Relaxed structures from a DFT study of NiCp(NO) adsorbed on Al/Ni-terminated NiAl(110) precovered with 6.4 CH3 per nm²

They can include metastable forms and reference structures, such as a clean host or a free molecule. Learned potentials proposed many of the starting structures, and made any amorphous part.

A slab (Al32C11H23NNi33O), relaxed in rev-vdW-DF2 with the first 32 atoms held:
101
Lattice="9.9787 0 0 -3.3262 9.408 0 0 0 25" pbc="T T F"
Ni 0 0 6
Al 2.495 0 6
Ni 4.989 0 6
Al 7.484 0 6
Al -0.832 2.352 6
Ni 1.663 2.352 6
Al 4.158 2.352 6
Ni 6.652 2.352 6
Ni -1.663 4.704 6
Al 0.832 4.704 6
Ni 3.326 4.704 6
Al 5.821 4.704 6
Al -2.495 7.056 6
Ni 0 7.056 6
Al 2.495 7.056 6
Ni 4.989 7.056 6
Al 0.832 1.176 8.037
Ni 3.326 1.176 8.037
Al 5.821 1.176 8.037
Ni 8.316 1.176 8.037
Ni 0 3.528 8.037
Al 2.495 3.528 8.037
Ni 4.989 3.528 8.037
Al 7.484 3.528 8.037
Al -0.832 5.88 8.037
Ni 1.663 5.88 8.037
Al 4.158 5.88 8.037
Ni 6.653 5.88 8.037
Ni -1.663 8.232 8.037
Al 0.832 8.232 8.037
Ni 3.326 8.232 8.037
Al 5.821 8.232 8.037
Al 7.484 0.009 9.971
Al 4.162 2.345 9.988
Al 0.791 4.673 10.034
Al 5.826 4.743 10.005
Ni 0.018 0.028 10.078
Al -0.825 2.349 10.055
Ni 1.685 2.323 10.104
Ni 6.696 2.373 10.129
Ni 3.311 4.732 10.084
Ni -0.031 7.058 10.098
Al 2.478 7.069 10.052
Ni 4.952 7.078 10.077
Al 7.481 7.053 10.074
Al -0.825 9.389 10.068
Ni 1.676 9.398 10.086
Ni 8.254 4.656 10.192
Ni 5.036 3.55 11.794
Ni 8.222 1.113 11.926
Ni 1.521 5.894 11.933
Ni 3.36 8.354 11.947
Ni 3.369 1.178 11.959
Ni -0.056 3.49 12.003
Al 5.857 8.246 12.035
Al 5.752 1.223 12.094
Al 2.519 3.519 12.085
Al -0.881 5.898 12.128
Al 4.25 5.926 12.147
Ni 6.605 5.858 12.051
Ni -1.693 8.296 12.103
Al 0.852 1.204 12.19
Al 0.839 8.19 12.199
Al 7.469 3.51 12.485
N 2.773 5.572 13.275
C 4.667 9.12 13.619
O 2.843 4.2 13.747
C 4.551 1.577 13.817
C 0.49 2.388 13.883
H 0.179 3.467 13.922
H 7.987 0.77 13.955
H 3.518 1.21 14.02
C 5.663 5.896 13.952
H 3.706 8.677 13.969
C -1.988 8.634 14.082
H 4.595 2.605 14.198
Ni 1.688 6.724 14.208
H 5.446 8.632 14.235
H 5.157 4.99 14.313
H 5.205 0.937 14.437
H 1.454 2.386 14.415
H 6.665 5.904 14.401
H 5.112 6.749 14.375
H 0.672 0.017 14.452
H -0.259 1.861 14.486
C 7.422 3.356 14.524
H -2.357 7.69 14.505
H -1.003 8.843 14.507
H 7.778 2.393 14.916
H 6.411 3.506 14.925
H 8.07 4.136 14.959
H -0.893 6.679 15.666
H 0.582 8.957 15.713
C 0.184 6.736 15.794
C 0.968 7.945 15.777
H 0.785 4.597 16.035
C 1.055 5.65 16.017
C 2.328 7.593 16.026
C 2.384 6.172 16.129
H 3.164 8.279 16.132
H 3.286 5.575 16.248

A slab (Al32C11H23NNi33O), relaxed in rev-vdW-DF2 with the first 32 atoms held:
101
Lattice="9.9787 0 0 -3.3262 9.408 0 0 0 25" pbc="T T F"
Ni 0 0 6
Al 2.495 0 6
Ni 4.989 0 6
Al 7.484 0 6
Al -0.832 2.352 6
Ni 1.663 2.352 6
Al 4.158 2.352 6
Ni 6.652 2.352 6
Ni -1.663 4.704 6
Al 0.832 4.704 6
Ni 3.326 4.704 6
Al 5.821 4.704 6
Al -2.495 7.056 6
Ni 0 7.056 6
Al 2.495 7.056 6
Ni 4.989 7.056 6
Al 0.832 1.176 8.037
Ni 3.326 1.176 8.037
Al 5.821 1.176 8.037
Ni 8.316 1.176 8.037
Ni 0 3.528 8.037
Al 2.495 3.528 8.037
Ni 4.989 3.528 8.037
Al 7.484 3.528 8.037
Al -0.832 5.88 8.037
Ni 1.663 5.88 8.037
Al 4.158 5.88 8.037
Ni 6.653 5.88 8.037
Ni -1.663 8.232 8.037
Al 0.832 8.232 8.037
Ni 3.326 8.232 8.037
Al 5.821 8.232 8.037
Al 2.556 0.073 10.013
Al 4.16 2.355 9.983
Al 0.788 4.707 10.032
Al 5.768 4.658 9.958
Al 4.193 9.385 9.964
Ni 6.679 2.332 10.075
Al 9.144 2.345 10.068
Ni 3.31 4.695 10.068
Ni 8.253 4.717 10.108
Al 2.496 7.041 10.121
Ni 4.992 7.049 10.086
Al -2.492 7.067 10.062
Ni 0.047 7.074 10.149
Ni 1.7 9.377 10.102
Ni 0.049 0.016 10.162
Ni 1.628 2.365 10.16
Ni 8.227 1.068 11.946
Ni 6.445 5.584 11.943
Ni -1.477 8.448 11.871
Al 5.797 1.204 12.017
Ni 3.382 1.367 11.992
Ni 4.922 3.527 11.98
Ni -0.112 3.554 11.996
Ni 3.44 8.323 11.967
Al 2.407 3.616 12.092
Ni 1.556 5.799 12.053
Al -0.934 5.963 12.094
Al 5.892 8.232 12.121
Al 7.473 3.474 12.196
Al 4.072 5.909 12.199
Al 0.862 1.223 12.383
Al 0.925 8.251 12.364
N 6.785 6.918 13.182
O -1.742 7.056 13.404
C 4.665 1.94 13.697
C 4.553 9.192 13.692
C 8.685 3.561 13.924
C 1.864 4.958 13.932
H 4.775 2.985 14.045
H -0.211 3.327 14.023
H 3.595 8.76 14.044
H 7.892 0.834 14.051
H 3.682 1.565 14.052
H 2.235 3.952 14.247
H 5.412 1.351 14.27
Ni 5.755 5.857 14.255
H 5.338 8.669 14.263
C 0.939 0.986 14.415
H -1.487 4.527 14.411
H 0.878 5.038 14.405
H 2.55 5.661 14.418
C 0.879 8.147 14.403
H 8.205 2.772 14.526
H 0.331 7.244 14.707
H -2.034 9.377 14.654
H 1.886 8.091 14.848
H 0.351 9.005 14.843
H -0.026 1.147 14.917
H 1.656 1.698 14.858
H 3.865 4.15 15.721
C 4.689 4.849 15.827
C 4.569 6.27 15.945
H 3.646 6.844 15.931
H 6.466 3.486 15.965
C 6.064 4.495 15.991
C 5.883 6.79 16.125
C 6.803 5.686 16.157
H 6.154 7.838 16.237
H 7.881 5.774 16.269

A slab (Al32C11H23NNi33O), relaxed in rev-vdW-DF2 with the first 32 atoms held:
101
Lattice="9.9787 0 0 -3.3262 9.408 0 0 0 25" pbc="T T F"
Ni 0 0 6
Al 2.495 0 6
Ni 4.989 0 6
Al 7.484 0 6
Al -0.832 2.352 6
Ni 1.663 2.352 6
Al 4.158 2.352 6
Ni 6.652 2.352 6
Ni -1.663 4.704 6
Al 0.832 4.704 6
Ni 3.326 4.704 6
Al 5.821 4.704 6
Al -2.495 7.056 6
Ni 0 7.056 6
Al 2.495 7.056 6
Ni 4.989 7.056 6
Al 0.832 1.176 8.037
Ni 3.326 1.176 8.037
Al 5.821 1.176 8.037
Ni 8.316 1.176 8.037
Ni 0 3.528 8.037
Al 2.495 3.528 8.037
Ni 4.989 3.528 8.037
Al 7.484 3.528 8.037
Al -0.832 5.88 8.037
Ni 1.663 5.88 8.037
Al 4.158 5.88 8.037
Ni 6.653 5.88 8.037
Ni -1.663 8.232 8.037
Al 0.832 8.232 8.037
Ni 3.326 8.232 8.037
Al 5.821 8.232 8.037
Ni 0.053 0.023 10.041
Al -0.812 2.373 10.015
Al 5.817 4.699 10.03
Ni -1.686 4.769 10.01
Ni 4.944 7.054 10.049
Al 7.473 7.051 10.037
Al -0.827 9.372 10.021
Al 4.164 9.402 10.04
Al 4.167 2.318 10.071
Ni 6.673 2.297 10.088
Ni 3.35 4.644 10.144
Al 0.863 4.71 10.055
Ni 0.053 7.034 10.095
Al 2.504 7.041 10.082
Ni 1.672 9.381 10.134
Ni 1.672 2.369 10.184
Ni -0.054 3.609 11.938
Ni 3.397 0.966 11.955
Ni 8.342 1.197 11.976
Ni 5.047 3.522 11.971
Al 7.533 3.566 11.97
Ni 6.591 5.881 12.038
Ni -1.683 8.149 11.977
Al 5.841 8.232 11.99
Al 0.68 1.147 12.147
Al -0.846 5.87 12.101
Ni 1.747 5.861 12.098
Al 4.204 5.896 12.126
Ni 3.375 8.277 12.065
Al 5.866 1.182 12.23
Al 0.844 8.133 12.245
Al 2.495 3.581 12.292
N 2.153 1.359 13.27
C -0.889 4.258 13.798
C 9.046 1.082 13.931
C 5.444 2.376 13.896
O 2.343 2.643 13.865
H 4.963 3.392 13.883
C 5.781 5.99 13.96
C 2.239 5.425 14.059
C 3.285 8.565 14.067
Ni -0.617 9.23 14.107
H -0.064 3.671 14.235
H 8.147 3.855 14.219
H -0.021 1.566 14.318
H -0.816 5.268 14.255
H 4.752 5.8 14.327
H 9.027 0.069 14.357
H 6.71 0.183 14.441
H 8.213 1.637 14.383
H 2.959 4.657 14.395
H 6.377 5.199 14.438
H 6.058 6.956 14.411
H 4.713 1.782 14.464
H 6.365 2.492 14.492
H 1.296 5.139 14.542
H 2.586 6.363 14.505
H 4.107 7.992 14.522
H 2.346 8.176 14.468
H -1.938 6.916 15.214
H 0.764 6.976 15.334
C -1.33 7.775 15.479
C 0.105 7.817 15.52
C -1.81 9.047 15.882
C 0.499 9.107 15.994
H -2.85 9.349 15.956
H 4.845 0.037 16.153
C 2.652 0.466 16.176
H 2.61 1.517 16.452

A slab (Al32C11H23NNi33O), relaxed in rev-vdW-DF2 with the first 32 atoms held:
101
Lattice="9.9787 0 0 -3.3262 9.408 0 0 0 25" pbc="T T F"
Ni 0 0 6
Al 2.495 0 6
Ni 4.989 0 6
Al 7.484 0 6
Al -0.832 2.352 6
Ni 1.663 2.352 6
Al 4.158 2.352 6
Ni 6.652 2.352 6
Ni -1.663 4.704 6
Al 0.832 4.704 6
Ni 3.326 4.704 6
Al 5.821 4.704 6
Al -2.495 7.056 6
Ni 0 7.056 6
Al 2.495 7.056 6
Ni 4.989 7.056 6
Al 0.832 1.176 8.037
Ni 3.326 1.176 8.037
Al 5.821 1.176 8.037
Ni 8.316 1.176 8.037
Ni 0 3.528 8.037
Al 2.495 3.528 8.037
Ni 4.989 3.528 8.037
Al 7.484 3.528 8.037
Al -0.832 5.88 8.037
Ni 1.663 5.88 8.037
Al 4.158 5.88 8.037
Ni 6.653 5.88 8.037
Ni -1.663 8.232 8.037
Al 0.832 8.232 8.037
Ni 3.326 8.232 8.037
Al 5.821 8.232 8.037
Al 7.484 0.008 9.971
Al 4.162 2.345 9.988
Al 0.792 4.673 10.035
Al 5.826 4.743 10.004
Ni 0.018 0.027 10.078
Al -0.824 2.349 10.056
Ni 1.685 2.324 10.105
Ni 6.697 2.373 10.128
Ni 3.312 4.731 10.084
Ni -0.03 7.058 10.098
Al 2.479 7.069 10.052
Ni 4.953 7.078 10.078
Al 7.481 7.053 10.073
Al -0.825 9.389 10.068
Ni 1.676 9.398 10.086
Ni 8.254 4.656 10.191
Ni 5.037 3.549 11.794
Ni 8.223 1.112 11.926
Ni 1.522 5.896 11.935
Ni 3.359 8.352 11.947
Ni 3.37 1.179 11.959
Ni -0.054 3.49 12.004
Al 5.858 8.245 12.035
Al 5.753 1.222 12.094
Al 2.52 3.52 12.087
Al -0.88 5.896 12.127
Al 4.252 5.925 12.146
Ni 6.607 5.857 12.05
Ni -1.694 8.293 12.102
Al 0.853 1.203 12.189
Al 0.838 8.192 12.199
Al 7.471 3.509 12.485
N 2.776 5.572 13.275
C 4.667 9.12 13.618
C 4.554 1.579 13.817
O 2.84 4.202 13.751
C 0.492 2.378 13.886
H 0.178 3.457 13.927
H 7.985 0.768 13.957
H 3.517 1.218 14.014
C 5.668 5.895 13.951
H 3.706 8.674 13.963
C -1.988 8.622 14.083
H 4.601 2.606 14.198
Ni 1.703 6.736 14.207
H 5.444 8.63 14.235
H 5.159 4.99 14.313
H 5.2 0.933 14.44
H 1.456 2.378 14.418
H 6.67 5.9 14.4
H 5.119 6.75 14.374
H -0.256 1.849 14.488
C 7.426 3.355 14.525
H -2.33 7.67 14.509
H -1.007 8.857 14.505
H -2.672 9.397 14.453
H 7.781 2.392 14.917
H 6.417 3.509 14.927
H 8.078 4.134 14.958
H -0.87 6.622 15.682
H 0.534 8.946 15.708
C 0.205 6.714 15.804
C 0.951 7.946 15.774
H 0.879 4.596 16.046
C 1.113 5.658 16.024
C 2.323 7.64 16.017
C 2.427 6.223 16.127
H 3.136 8.355 16.117
H 3.347 5.656 16.246

A slab (Al32C11H23NNi33O), relaxed in rev-vdW-DF2 with the first 32 atoms held:
101
Lattice="9.9787 0 0 -3.3262 9.408 0 0 0 25" pbc="T T F"
Ni 0 0 6
Al 2.495 0 6
Ni 4.989 0 6
Al 7.484 0 6
Al -0.832 2.352 6
Ni 1.663 2.352 6
Al 4.158 2.352 6
Ni 6.652 2.352 6
Ni -1.663 4.704 6
Al 0.832 4.704 6
Ni 3.326 4.704 6
Al 5.821 4.704 6
Al -2.495 7.056 6
Ni 0 7.056 6
Al 2.495 7.056 6
Ni 4.989 7.056 6
Al 0.832 1.176 8.037
Ni 3.326 1.176 8.037
Al 5.821 1.176 8.037
Ni 8.316 1.176 8.037
Ni 0 3.528 8.037
Al 2.495 3.528 8.037
Ni 4.989 3.528 8.037
Al 7.484 3.528 8.037
Al -0.832 5.88 8.037
Ni 1.663 5.88 8.037
Al 4.158 5.88 8.037
Ni 6.653 5.88 8.037
Ni -1.663 8.232 8.037
Al 0.832 8.232 8.037
Ni 3.326 8.232 8.037
Al 5.821 8.232 8.037
Al 2.488 0.008 10.038
Al -0.829 2.354 10.046
Al 4.131 2.355 10.049
Al 5.789 4.687 10.026
Al 7.451 7.044 10.035
Ni 0.018 7.066 10.049
Al 2.487 7.079 10.012
Al 4.176 9.404 10.039
Ni 4.976 0.05 10.103
Ni 6.652 2.294 10.075
Ni 1.636 2.405 10.118
Al 0.804 4.707 10.061
Ni 3.316 4.726 10.125
Ni 8.275 4.745 10.051
Ni 4.957 7.059 10.114
Ni -3.276 9.401 10.138
Ni 5.03 3.45 11.935
Ni 3.287 8.251 11.944
Ni 3.262 1.139 11.986
Ni 8.328 1.155 11.992
Al 7.495 3.522 11.999
Ni 6.579 5.807 12.043
Ni 1.551 6 11.961
Ni -1.671 8.134 11.958
Al 0.842 1.248 12.15
Ni -0.133 3.581 12.066
Al -0.868 5.913 12.094
Al 5.827 8.27 12.141
Al 5.826 1.176 12.228
Al 2.449 3.568 12.165
Al 4.258 5.91 12.166
Al 0.857 8.271 12.151
N 2.796 5.565 13.287
C -1.406 7.315 13.833
H 8.287 0.968 13.946
H 3.146 1.101 13.889
C 2.03 1.24 13.878
O 2.673 4.25 13.859
C 5.457 9.37 13.887
C 5.489 2.281 13.974
H 4.861 3.201 14.002
C 5.904 5.719 14.003
C -0.461 3.693 14.079
Ni 2.189 7.085 14.14
H -1.134 6.299 14.2
H 5.001 5.187 14.34
H -2.375 7.511 14.304
H -0.641 7.95 14.284
H 1.844 2.17 14.436
H 4.754 8.703 14.397
H 9.706 0.048 14.478
H 1.673 0.385 14.468
H 6.439 2.517 14.483
H -0.328 2.69 14.51
H -1.429 4.063 14.465
H 0.333 4.343 14.478
H 6.746 5.17 14.451
H 5.87 6.712 14.473
H 4.927 1.581 14.614
H 6.45 0.09 15.461
H 0.477 9.065 15.539
C 2.652 8.537 15.635
C 1.239 8.299 15.663
C 3.305 7.316 15.949
C 1.022 6.937 16.021
H 4.376 7.152 16.026
H 0.062 6.444 16.14
C 2.293 6.324 16.157
H 2.473 5.268 16.344

A slab (Al32C11H23NNi33O), relaxed in rev-vdW-DF2 with the first 32 atoms held:
101
Lattice="9.9787 0 0 -3.3262 9.408 0 0 0 25" pbc="T T F"
Ni 0 0 6
Al 2.495 0 6
Ni 4.989 0 6
Al 7.484 0 6
Al -0.832 2.352 6
Ni 1.663 2.352 6
Al 4.158 2.352 6
Ni 6.652 2.352 6
Ni -1.663 4.704 6
Al 0.832 4.704 6
Ni 3.326 4.704 6
Al 5.821 4.704 6
Al -2.495 7.056 6
Ni 0 7.056 6
Al 2.495 7.056 6
Ni 4.989 7.056 6
Al 0.832 1.176 8.037
Ni 3.326 1.176 8.037
Al 5.821 1.176 8.037
Ni 8.316 1.176 8.037
Ni 0 3.528 8.037
Al 2.495 3.528 8.037
Ni 4.989 3.528 8.037
Al 7.484 3.528 8.037
Al -0.832 5.88 8.037
Ni 1.663 5.88 8.037
Al 4.158 5.88 8.037
Ni 6.653 5.88 8.037
Ni -1.663 8.232 8.037
Al 0.832 8.232 8.037
Ni 3.326 8.232 8.037
Al 5.821 8.232 8.037
Al 2.493 0 10.026
Ni 4.988 0.003 10.022
Ni 6.649 2.352 10.021
Ni -1.664 4.711 10.025
Al 0.848 4.691 9.988
Al 5.819 4.705 10.025
Ni -0.007 7.054 10.025
Al 4.175 9.396 9.987
Ni 0.023 0.042 10.145
Al -0.822 2.345 10.105
Ni 1.63 2.312 10.144
Al 4.14 2.364 10.06
Ni 3.352 4.748 10.145
Al 2.504 7.048 10.106
Ni 4.957 7.02 10.145
Al 7.466 7.069 10.061
Ni 3.315 1.108 12.005
Ni 8.219 1.08 11.985
Al 5.766 1.215 12.012
Al 7.544 3.486 12.017
Ni 5.049 3.56 12.004
Ni 0.058 3.651 11.986
Ni 1.564 5.782 11.985
Ni 6.64 5.818 12.004
Al -0.889 5.92 12.026
Al 0.891 8.189 12.018
Ni -1.608 8.264 12.005
Ni 3.386 8.356 11.985
Al 2.586 3.462 12.069
Al 5.912 8.168 12.078
Al 0.733 1.245 12.405
Al 4.058 5.949 12.401
C 6.913 0.403 13.689
C 6.443 4.218 13.692
C 0.271 5.099 13.695
C -0.164 8.979 13.695
H 3.22 0.633 14.03
H 5.462 3.81 14.026
H 6.473 5.276 14.03
H -1.152 8.599 14.034
H 7.871 0.811 14.075
H 0.208 4.056 14.073
H 1.233 5.505 14.075
H 3.522 8.771 14.074
H 6.121 0.962 14.233
H -0.515 5.655 14.249
H 7.205 3.688 14.3
H 0.59 8.438 14.303
C 0.564 1.373 14.441
C 3.875 6.061 14.436
H -0.293 2.007 14.718
H 2.994 6.663 14.713
H 0.398 0.386 14.904
H 1.464 1.819 14.9
H 3.746 5.063 14.891
H 4.752 6.539 14.903
H -2.337 6.942 15.047
C -2.332 6.922 16.137
H 6.375 5.131 16.614
H -1.131 8.747 16.666
C 6.97 5.971 16.963
C -1.703 7.881 16.991
O 7.227 0.053 17.116
N 4.867 8.803 17.207
Ni 6.196 7.897 17.29
C 7.179 6.345 18.325
C -1.994 7.524 18.342
H 6.776 5.833 19.195
H -1.676 8.067 19.227

A slab (Al32C6H18Ni32), relaxed in rev-vdW-DF2 with the first 32 atoms held:
88
Lattice="9.9787 0 0 -3.3262 9.408 0 0 0 25" pbc="T T F"
Ni 0 0 6
Al 2.495 0 6
Ni 4.989 0 6
Al 7.484 0 6
Al -0.832 2.352 6
Ni 1.663 2.352 6
Al 4.158 2.352 6
Ni 6.652 2.352 6
Ni -1.663 4.704 6
Al 0.832 4.704 6
Ni 3.326 4.704 6
Al 5.821 4.704 6
Al -2.495 7.056 6
Ni 0 7.056 6
Al 2.495 7.056 6
Ni 4.989 7.056 6
Al 0.832 1.176 8.037
Ni 3.326 1.176 8.037
Al 5.821 1.176 8.037
Ni 8.316 1.176 8.037
Ni 0 3.528 8.037
Al 2.495 3.528 8.037
Ni 4.989 3.528 8.037
Al 7.484 3.528 8.037
Al -0.832 5.88 8.037
Ni 1.663 5.88 8.037
Al 4.158 5.88 8.037
Ni 6.653 5.88 8.037
Ni -1.663 8.232 8.037
Al 0.832 8.232 8.037
Ni 3.326 8.232 8.037
Al 5.821 8.232 8.037
Al 4.17 2.352 9.99
Ni 3.335 4.676 10.023
Al 5.816 4.693 10.025
Ni 8.291 4.676 10.034
Al -2.479 7.045 9.981
Ni 4.998 7.081 9.996
Al 4.167 9.393 9.982
Ni 0.021 0.015 10.113
Al 2.522 0.024 10.136
Ni 6.682 2.349 10.092
Al 9.148 2.33 10.077
Al 0.818 4.698 10.057
Al 2.503 7.043 10.099
Ni 0.07 7.088 10.108
Ni 1.672 9.378 10.117
Ni 1.641 2.334 10.18
Ni 6.642 5.883 11.913
Ni -1.736 8.123 11.906
Ni 8.228 1.043 11.957
Al 5.801 1.211 12.035
Ni 3.406 1.399 12
Ni -0.093 3.506 12.005
Ni 4.985 3.568 11.973
Al -0.862 5.896 12.007
Al 4.19 5.895 12.025
Ni 3.381 8.3 11.977
Al 2.438 3.635 12.086
Ni 1.655 5.838 12.058
Al 5.847 8.16 12.104
Al 7.469 3.566 12.187
Al 0.88 1.14 12.338
Al 0.807 8.245 12.34
C 4.669 2.027 13.702
C 4.601 9.038 13.693
C 8.666 3.551 13.924
C 2.151 4.972 13.931
H 4.783 3.083 14.033
H -0.2 3.442 13.991
H 3.634 8.616 14.044
H 7.969 0.675 14.062
H 3.69 1.669 14.082
H 5.426 1.455 14.28
H 2.266 3.916 14.272
H 5.38 8.495 14.27
C 0.996 0.956 14.368
H -1.57 4.488 14.442
H 1.223 5.304 14.418
H 3.001 5.498 14.394
C 0.739 8.146 14.379
H 8.286 2.707 14.522
H -0.041 7.428 14.682
H -1.917 9.383 14.652
H 1.655 1.729 14.799
H 1.695 7.785 14.789
H 0.016 1.064 14.855
H 0.497 9.106 14.855
